Cu in R-3m, (0001) surface, 12.4 Å film by HSEsol -> computed band gap 0.00 eV; vs experiment: bulk Cu (phase not stated): band gap = 0 eV (a metal, no gap)
BaTi2HfO6 in Pmn21, Rb substituting for Ba, 1 in 4 by hybrid DFT (HSE06) (remark: doubtful: it includes the strain energy of another functional's geometry) -> substitution energy 2.65 eV